Simulation summary

With RPBE, we obtain for the (100) surface of InGaN2 (space group Pmn21) (8.4 Å film) (remark: doubtful: it includes the strain energy of another functional's geometry) a surface energy γ of 1.16 J/m^2.
With r2SCAN+rVV10, we obtain for a N_S center (6-fold site) in CsFeS2 (space group Imm2) (on 1 of 16 sublattice sites) a computed widest gap in the density of states around EF of 0.638 eV and a computed HOMO-LUMO energy gap ΔEHL of 0.227 eV.